Simulation summary

cubic NiAl (nickel monoaluminide) in Pm-3m, substitutional Sn on the Ni site, chemical-potential range limited by precipitation of the pure elements or by vacancies forming spontaneously, without other compounds as competing phases by DFT (r2SCAN) (remark: not checked against measurements) -> solution energy (Ni-rich, Sn from bulk Sn) 3.65 eV, solution energy (Al-rich, Sn from bulk Sn) 2.60 eV
AlH(CH3)Cl adsorbed on the Al/Co-terminated CoAl(110) surface by optB88-vdW//rev-vdW-DF2 (remark: the same calculation in rev-vdW-DF2 missed its lab check on binding energies; some starts fell apart, so it may be short-lived) -> harmonic free energy of adsorption at 10 Pa (200 °C) -1.34 eV, harmonic free energy of adsorption at 10 Pa (300 °C) -1.07 eV, harmonic free energy of adsorption at 10 Pa (400 °C) -0.82 eV
an isolated pair of neutral Ir and Bi atoms, lowest electronic state found, classical scattering by the repulsive part of the potential, by centre-of-mass energy by scalar-relativistic ωB97M-V (remark: not checked against measurements) -> momentum-transfer cross section (at 100 eV) 6.12 Å², momentum-transfer cross section (at 300 eV) 4.09 Å², momentum-transfer cross section (at 1000 eV) 2.41 Å², momentum-transfer cross section (at 3000 eV) 1.39 Å²
isolated neutral Be–Sr atom pair, lowest-lying state found, measured from the free-atom dissociation limit by scalar-relativistic LDA (remark: not checked against measurements) -> interaction energy (0.1 Å apart) 10491.1 eV, interaction energy (0.125 Å apart) 7251.7 eV, interaction energy (0.15 Å apart) 5239.7 eV, interaction energy (0.2 Å apart) 3024.3 eV, interaction energy (0.25 Å apart) 1943.0 eV, interaction energy (0.3 Å apart) 1342.5 eV
OH-covered am-SiO2 in a rearranged geometry, with 0.7 × 10¹⁴ OH/cm² replaced by Cl, reaction OH(surface) + 1/2 Cl2(g) → Cl(surface) + 1/2 O2(g) + 1/2 H2(g), 1.45 nm² surface cell by RPBE//r²SCAN+rVV10 (remark: not checked against measurements; one patch of a glass that a learned potential made) -> mean reaction energy (from zero up to this coverage) 1.59 eV
bcc rubidium, crystal structure from r2SCAN by PBEsol + Boltzmann transport with a constant mean free path (remark: the same calculation in r2SCAN missed its lab check) -> apparent carrier density from the size of the mean Hall coefficient at 295 K 1.05 ×10²² cm⁻³, Hall mobility at 295 K per nm of mean free path 2.24 cm²/(V s)
V_O in amorphous In-Zn-O (In:Zn = 1:2 at. ratio), 156-atom model no. 4 by hybrid DFT (HSE06) (remark: a learned potential made the glass; not checked against measurements) -> long-range migration barrier from the deepest site (charge +2) 1.10 eV
low-density a-InGaZnO4 (ρ = 4.75 g/cm³), O atom (bonded to 2 Ga and 1 Zn; 2.92 Å from the defect) at interstitial H (charge -1; as a hydroxyl; nearest metals Ga at 2.4 Å, Zn at 2.6 Å, In at 2.6 Å, Ga at 3.0 Å and Ga at 3.1 Å) by HSE06 on r²SCAN geometries (remark: such values missed their lab check; a learned potential made the glass; metals trap two of the electrons, and in HSE06 such forms are almost never as stable as charge +1; includes a lasting rearrangement of the glass) -> quadrupole coupling C_Q of ¹⁷O 3.96 MHz
isolated neutral Ni–I atom pair, lowest-lying state found, measured from the free-atom dissociation limit by scalar-relativistic ωB97M-V (remark: not checked against measurements) -> interaction energy (0.3 Å apart) 9101.8 eV, interaction energy (0.35 Å apart) 6118.4 eV, interaction energy (0.4 Å apart) 4294.1 eV, interaction energy (0.45 Å apart) 3062.5 eV, interaction energy (0.5 Å apart) 2180.7 eV, interaction energy (0.6 Å apart) 1176.4 eV
fluorinated α-Al2O3(0001), with 15.3 bridging F per nm², recoil ejection of AlF from the surface, kick along the outward normal to the group AlF as a whole with ligands that it shared with its neighbours, which has 3 Al-O, 2 Al-F and 1 F-Al bonds to the surface and whose Al lies 0.84 Å below the highest atom, 1.37 nm² cell at 0 K by r²SCAN+rVV10 on r²SCAN geometries (remark: not checked against measurements) -> frozen-atom removal energy (to take neutral AlF far away with every atom frozen) 14.15 eV
gas-phase reaction SiCl(CH3)3 + cyclo[NHSiH2NHSiH2] → Si(CH3)3(NHSiH2NHSiH2Cl), second reactant: a molecular model of a silazane ring of two Si; surface modeled: silicon nitride by ωB97M-V//ωB97X-D3(BJ) (remark: not checked against measurements; a structure keeps a stray imaginary mode) -> activation enthalpy at 298 K (from separated reactants, singlet path) 85.8 kJ/mol
layer of adsorbed C2H5C5H4 on a Rh(111) slab, surface cell area 1.01 nm² by r²SCAN+rVV10//rev-vdW-DF2 (remark: not checked against measurements; the slab's lower magnetic state isn't used) -> mean formation energy per adsorbate (1.0 per nm², against CH4(g) and H2(g)) 5.10 eV, mean formation energy per adsorbate (2.0 per nm², against CH4(g) and H2(g)) 5.29 eV, mean formation energy per adsorbate (3.0 per nm², against CH4(g) and H2(g)) 5.58 eV
pristine molybdenum (110) substrate, surface Mo atom (bonded to 10 Mo, and to I of the adsorbate; level with the adsorbate-free surface's top heavy atom; one of 6 alike) beside intact adsorbed HfI4, at a coverage of 0.89/nm² by RPBE ΔSCF on r²SCAN+rVV10 geometries (remark: its lab check passed, but had no case like this; partly dissociated, with a bond stretched by over 18%) -> core-level Mo 3d5/2 binding energy (from the Fermi level, calibrated to one measured line) 227.68 eV, core-level Mo 3d5/2 binding-energy shift (relative to the substrate's own line) -0.21 eV
cubic ZnS (zinc sulfide) in F-43m, (111) CTB, twinned by rotation, not reflection, both in-plane axes shortened by 2% by LDA on r²SCAN geometries (remark: not checked against measurements) -> fault energy 3.1 mJ/m²
interstitial Cl in amorphous In-Ga-O with an In/Ga atomic ratio of 1/1, charge -1, as a chloride ion, with Cl bonded to Ga at 2.40 Å, Ga at 2.57 Å, In at 2.60 Å by DFT (r2SCAN) (remark: a learned potential made the glass) -> highest harmonic wavenumber of the defect's atoms, with the host held 283 cm-1, Bader charge of that Cl -0.66 e
B3-type Ga0.75Sc0.25N with Gd at 4.17% cation-site occupancy, 0 GPa, Ga34Sc12Gd2N48 quasirandom supercell, single configuration by r²SCAN+rVV10 -> effective coordination number of N 3.9, mean bond length of N 1.990 Å
interstitial Cl in amorphous In-Ga-Zn oxide (In:Ga:Zn = 1:2:1), at a site where it rests at charge -1 as a chloride ion, with Cl bonded to Zn at 2.41 Å, Ga at 2.43 Å, Fermi level at the conduction band minimum, against ½Cl2 by DFT (r2SCAN) (remark: a learned potential made the glass; not checked against measurements; one site in one model; includes a lasting rearrangement of the glass) -> formation energy (charge -1) -0.68 eV
gaseous HfFCl3⁻, doublet, anion of: trichlorofluorohafnium by ωB97X-D3(BJ) -> Hirshfeld charge on the Hf atom 0.38 e, Hirshfeld charge on the F atom -0.33 e, least positive Hirshfeld charge on one Cl atom -0.36 e, most positive Hirshfeld charge on one Cl atom -0.35 e, Hirshfeld spin population on the Hf atom 0.87, Hirshfeld spin population on the F atom 0.02
aqueous equilibrium [GaCl4]⁻ + Cl⁻ ⇌ [GaCl5]²⁻ by ωB97M-V/SMD//B3LYP-D4 with no outer waters (remark: this method missed its lab check; the method's mean absolute error on like measurements is 8.1 log units) -> log10 of the binding constant at 25 °C -7.3, standard Gibbs energy of reaction at 25 °C 41.6 kJ/mol
hafnon (hafnium silicate), vacant Hf site, q = 0 by DFT (r2SCAN) (remark: such values missed their lab check, which had only other elements; the frozen core may make Hf's shifts 10 to 20% too large) -> initial-state Hf 4f binding-energy shift from the perfect crystal (mean over 2 atoms 3.6 Å from the defect's centre) -0.07 eV, initial-state Hf 4f binding-energy shift from the perfect crystal (one atom 3.7 Å from the defect's centre) -0.39 eV
BPSG with an atomic ratio B:P:Si = 3:2:14 (modeled as Si28B6P4O75), reaction P-O + H2O → P-OH + H-O of one molecule with one P-O bond, one site selected for a low-lying product, d(P–O) = 1.58 Å, ∠P–O–Si = 122°, attacked P with 4 O neighbors, leaving O with 1 P and 1 Si by r²SCAN on r²SCAN+rVV10 geometries (remark: the same calculation in r2SCAN+rVV10 missed its lab check on reaction energies; the glass is a bond-switching model; other bonds change too) -> reaction energy (from the free gas and the empty glass, negative if favourable) -0.59 eV
rhombohedral barium titanate in R3m, K at an interstitial site, chemical potentials referenced to the elemental phases by rev-vdW-DF2 with HSE06 band edges (remark: a lower state may be missing; not checked against measurements) -> formation energy with Fermi level in mid gap 4.85 eV, most stable charge with Fermi level in mid gap 1 e
pseudomorphic Zn film on W(110) by RPBE (remark: the same calculation in r2SCAN+rVV10 missed its lab check on wetting) -> energy per atom to add monolayer 1 from the unstrained bulk metal (negative if it wets) -0.74 eV, energy per atom to add monolayer 2 from the unstrained bulk metal -0.03 eV, energy per atom to add monolayer 3 from the unstrained bulk metal 0.04 eV, change in surface energy from the first monolayer, against the bulk metal -1.63 J/m², binding energy per atom of the first monolayer against free atoms (positive if bound) 1.48 eV, energy per atom to bury the first monolayer under the substrate's top layer 1.60 eV
pristine tungsten (110) substrate, O atom (bonded to Ru, and to 3 W of the surface; one of 3 alike) of intact adsorbed RuO4, at a coverage of 0.88/nm² by r²SCAN ΔSCF on r²SCAN+rVV10 geometries (remark: not checked against measurements; partly dissociated, with a bond stretched by over 18%; at best metastable, as a reacted form is lower) -> core-level O 1s binding-energy shift (relative to O bonded to Ru in gaseous RuO4, after adding the adsorbate-free surface's work function) -3.26 eV, initial-state part of the O 1s shift (relative to O bonded to Ru in gaseous RuO4, after adding the adsorbate-free surface's work function) -0.43 eV, final-state (screening) part of the O 1s shift (relative to O bonded to Ru in gaseous RuO4, after adding the adsorbate-free surface's work function) -2.83 eV
4H-silicon carbide, substitutional Mn on the Si site, 4H polytype, charge -2, spin 5/2, on the hexagonal site of Si, about C3v symmetry, nucleus: C with 4 Si at 1.88 to 1.90 Å, 3.61 Å from the atom with the most spin, mean of 3 alike by r²SCAN on HSE06 geometries -> net spin on the atom (in its Voronoi cell) 0.006 electrons
interstitial O in a stack with an a-Ta2O5 dielectric, TiN(001) top and bottom electrodes and 5.2 extra O per nm², 2.3 angstrom beneath interface no. 1 within the electrode, 8.6×10¹³ per square centimetre by DFT (PBEsol) (remark: one site in one model; the defect moves or rebonds away from this site) -> Bader charge of the O atom -1.36 e
gas-phase reaction HfCpCl3 + cyclo[OSiH2OSiH2OSiH2OSiH2] → Hf(OSiH2OSiH2OSiH2OSiH2Cl)CpCl2, second reactant: a molecular model of a siloxane ring of four Si; surface modeled: silica by r²SCAN-D4//ωB97X-D3(BJ) (remark: not checked against measurements) -> reaction enthalpy at 298 K 4.6 kJ/mol
amorphous In-Ga oxide (In:Ga = 3:1), In atom (bonded to 4 O; 2.87 Å from the defect) at an O vacancy (charge 0; the missing O was bonded to 2 In and 1 Ga; nearest metals Ga at 1.6 Å, In at 2.0 Å, In at 2.6 Å, In at 2.9 Å and In at 3.7 Å) by HSE06 on r²SCAN geometries (remark: such values missed their lab check, which had only other elements; a learned potential made the glass) -> quadrupole coupling C_Q of ¹¹⁵In -287 MHz
pristine ruthenium (0001) substrate, C atom (in CH3Zn; bonded to 3 H and Zn) of reacted ZnMe2 (split into CH3Zn (on Ru) and CH3 (on Ru)), at a coverage of 0.99/nm² by r²SCAN ΔSCF on r²SCAN+rVV10 geometries (remark: not checked against measurements; other products may be lower) -> initial-state part of the C 1s shift (relative to C bonded to 3 H and Zn in gaseous ZnMe2, after adding the adsorbate-free surface's work function) 0.45 eV
AlMeCl2 adsorbed on bare RuAl(110), coverage 1.00 per nm², reacted: split into AlCH3Cl (on Ru) and Cl (on Al and Ru), 1 Al-Cl bond opened by rev-vdW-DF2 (remark: the same calculation in r2SCAN+rVV10 missed its lab check; counts from the monomer, though the vapour can be largely dimers; other products may be lower) -> reactive adsorption energy from the gas (negative if exothermic) -2.31 eV
P2 on Ni-terminated δ-Ni2Si(100), axes b < a < c by rev-vdW-DF2 -> shortest bond from adsorbate P to surface Ni 2.19 Å, shortest bond from adsorbate P to surface Si 2.45 Å, P-P bond length within the adsorbate 2.28 Å
monoclinic (P21/c) HfO2 with Si on 6.25% of the cation sites, clamped to the polar phase's (111) plane at -3% biaxial strain, in its own lowest orientation, one quasi-random Hf30Si2O64 cell by DFT (PBEsol) (remark: not checked against measurements; the monoclinic phase is strongly distorted) -> mean static permittivity (at fixed strain) 20.3, static permittivity normal to the film (at fixed strain, with its long axis at about 55° to the film's normal, its twofold axis at about 55° to the film's normal and the normal within its acute angle) 19.2, mean optical permittivity 4.88, lowest principal static permittivity (at fixed strain) 15.4, middle principal static permittivity (at fixed strain) 19.9, highest principal static permittivity (at fixed strain) 25.5